DFT results

diamond cubic Si (Fd-3m), B on Si's site next to N on Si's site, charge -1, spin 1/2, about C3v symmetry, nucleus: Si with 4 Si at 2.35 to 2.36 Å, 3.42 Å from the atom with the most spin, mean of 3 alike by DD-PBE0 on HSE06 geometries (remark: sensitive to the k-mesh; the isotropic part lacks core polarization) -> isotropic ²⁹Si hyperfine coupling a -47.0 MHz, axial ²⁹Si hyperfine coupling b (A∥ = a + 2b) -2.62 MHz